Computed values

r2SCAN predicts that the NbPd₄ (1 0 0) surface (No. 87) (6.2 Å thick film) has a density of electronic states g(E) within roughly 0.2 eV on either side of the Fermi level of 0.855 states/eV per atom.
HISS+SOC predicts that KCaClBr₂ (No. 63) has an electron band mass of 0.38 m_0.
PBEsol predicts that the (110) surface of RuCoCuAl (F-43m) (8.2 Å film) has a density of electronic states g(E) within roughly 0.2 eV on either side of the Fermi level of 1.002 states/eV per atom, a near-EF spin polarization of -48.42 % and a maximum site-projected spin moment of 1.565 Bohr magnetons.
HSE06 predicts that Pd₄Ge₄SeS₃ (No. 1) has a calculated band gap Eg of 0.3 eV.
v2-sregTM predicts that MgSnP (P4/nmm) has a density of electronic states g(E) within roughly 0.2 eV on either side of the Fermi level of 0.236 states/eV per atom.
PBEsol gives CaPt6B2 (P6/mmm) an incompressibility of 187 GPa.
optB88-vdW predicts that the (101) surface of YCoSb2 (P4/nmm) (7.8 Å film) (remark: doubtful: it includes the strain energy of another functional's geometry) has a surface energy γ of 1.0 J/m^2.
PBEsol predicts that the Mg₂ZnO₃ (1 0 0) surface (No. 36) (9.8 Å thick film) has an EA of 3.0 eV.
PBEsol+D3(BJ) gives Cu substituting for Mg in Ca2MgSi2O7 (P-421m) (1 in 4) (remark: doubtful: it includes the strain energy of another functional's geometry) a ΔE_sub of 5.5 eV.
optB88-vdW predicts that HfTiSn (No. 194) has a density of electronic states g(E) within roughly 0.4 eV on either side of the Fermi level of 0.865 states/eV per atom.
PBEsol predicts that the CoNi₃ (112̄0) surface (No. 166) (4.9 Å thick film) has a magnetic moment per atom of 1.0 Bohr magnetons per atom.
GAM gives Zr2TiSi2 (P4/mbm) a density of electronic states g(E) within roughly 0.2 eV on either side of the Fermi level of 0.921 states/eV per atom.